At the TPSS level, Ga8 P7 Sb1 in I-42m, #121 ((001) plane strained biaxially by +1.6%, remaining dimensions unchanged) shows a hole effective mass mh* harmonically averaged over directions of 0.181 m_e. At the r2SCAN+rVV10 level, O6 Pb3 Sn1 in R3, #146 (remark: doubtful: two programs disagree under rev-vdW-DF2) shows a hole effective mass mh* harmonically averaged over directions of 1.175 m_e. According to r2SCAN, Ge1 N4 Sn1 Zn2 in Pmn21, #31 (under biaxial strain of +0.75% in the (010) plane) has a hole effective mass mh* harmonically averaged over directions of 0.356 m_e, a strain energy Es of 1.302 meV/atom and an average in-plane normal stress (+ tensile, − compressive) of 2.448 GPa. According to r2SCAN, Cd1 S2 Se3 Zn4 in R3m, #160 ((0001) plane strained biaxially by +2.4%, remaining dimensions unchanged) has a hole effective mass mh* harmonically averaged over directions of 0.314 m_e, a strain energy Es of 11.44 meV/atom and an average in-plane normal stress (+ tensile, − compressive) of 3.363 GPa. According to r2SCAN+D3(BJ), Ga2 Se2 Te1 in I41md, #109 (under biaxial strain of -1.5% in the (001) plane) has a hole effective mass mh* harmonically averaged over directions of 0.464 m_e. At the rVV10 level, C3Cl3N3 in C2/c (at 4 GPa) shows a hole effective mass mh* harmonically averaged over directions of 1.343 m_e. At the GLLB-SC level, Ge3 O8 Sn1 in C2/m, #12 (+2% uniaxial deformation along [100]) shows a hole effective mass mh* harmonically averaged over directions of 1.579 m_e. According to vdW-DF2, F6 Ti1 Zn1 in Fm-3m, #225 (remark: doubtful) has a hole effective mass mh* harmonically averaged over directions of 1.269 m_e. At the optPBE-vdW level, alpha-HgS (under an applied pressure of 1.5 GPa) shows a hole effective mass mh* harmonically averaged over directions of 1.225 m_e. At the PBEsol level, Mo1 Nb2 O8 in Cmm2, #35 (under biaxial strain of +2% in the (001) plane) shows a hole effective mass mh* harmonically averaged over directions of 2.480 m_e and an average in-plane normal stress (+ tensile, − compressive) of 9.223 GPa. According to HSE06, K1 Li2 Na2 Rb3 Te4 in Fmm2, #42 (remark: doubtful) has a hole effective mass mh* harmonically averaged over directions of 0.955 m_e. At the r2SCAN level, F6 Sr1 Zr1 in Fm-3m, #225 (remark: doubtful) shows a hole effective mass mh* harmonically averaged over directions of 6.125 m_e.